Simulation summary

PBEsol predicts that a neutral Ge vacancy (V_Ge) in GeMoSi (I4mm) (27-atom supercell) has a density of states N(E) averaged over approximately E_F ± 0.4 eV of 0.395 states/eV per atom.
WC gives alpha-tantalum metal a density of states N(E) averaged over approximately E_F ± 0.4 eV of 1.318 states/eV per atom.
PBEsol predicts that MnFe2Ni9 (P4/mmm) has a density of states N(E) averaged over approximately E_F ± 0.4 eV of 0.845 states/eV per atom, a spin polarization ratio near the Fermi energy of -34.01 % and a largest local magnetic moment (spin contribution) of 3.219 μB.
rSCAN predicts that B2CuIr2Pd (Cc) has a density of states N(E) averaged over approximately E_F ± 0.4 eV of 0.340 states/eV per atom.
RPBE+D3 gives N substituting for C (N_C) (next to 4 Si) in C3GeSi3Sn (P3m1) (with 16.7% nitrogen) a density of states N(E) averaged over approximately E_F ± 0.4 eV of 0.175 states/eV per atom.
PBE gives AgIrRu2 (Pmmm) a density of states N(E) averaged over approximately E_F ± 0.4 eV of 1.213 states/eV per atom.
r2SCAN predicts that Cd substituting for Cu (Cd_Cu) (site 1 of 5) in Cu7Zn (P2/m) (1 of 28 replaced) has a density of states N(E) averaged over approximately E_F ± 0.4 eV of 0.288 states/eV per atom.
rev-vdW-DF2 gives Bi substituting for S (Bi_S) (next to 3 Mo) in MoNbS4 (P-6m2) (with 6.25% bismuth) a density of states N(E) averaged over approximately E_F ± 0.4 eV of 0.486 states/eV per atom.
SCAN predicts that As4Mo5 (I4/m) has a density of states N(E) averaged over approximately E_F ± 0.4 eV of 0.432 states/eV per atom.
rev-vdW-DF2 predicts that Ge substituting for Si (next to 2 Ni, 4 Pt and 5 Si) in PtNiSi2 (Pm) (16.7% Ge) has a density of states N(E) averaged over approximately E_F ± 0.4 eV of 0.304 states/eV per atom.
PBEsol predicts that V3Si (trivanadium silicide) (P42/mmc) (at a (001) biaxial strain of +1.5%) (remark: doubtful) has a density of states N(E) averaged over approximately E_F ± 0.4 eV of 1.121 states/eV per atom.
PBE predicts that Sc substituting for Ta (Sc_Ta) in C3Hf2TaW (R3m) (1 of 4 replaced) has a density of states N(E) averaged over approximately E_F ± 0.4 eV of 0.415 states/eV per atom.
RPBE gives Hf substituting for Zr (Hf_Zr) in tetragonal zirconium trialuminide (with 25% hafnium) a density of states N(E) averaged over approximately E_F ± 0.4 eV of 0.286 states/eV per atom.
PBEsol gives neutral antisite Ta on the Co sublattice (Ta_Co) (site 1 of 2) in Co3MoNi3Ta (Amm2) (32-atom supercell) a density of states N(E) averaged over approximately E_F ± 0.4 eV of 0.818 states/eV per atom.
r2SCAN gives C substituting for B (C_B) in B2Ru3Y (P6/mmm) (with 16.7% carbon) a density of states N(E) averaged over approximately E_F ± 0.4 eV of 0.588 states/eV per atom.
LAK gives AgAu2NiSn2 (Cmcm) a density of states N(E) averaged over approximately E_F ± 0.4 eV of 0.482 states/eV per atom.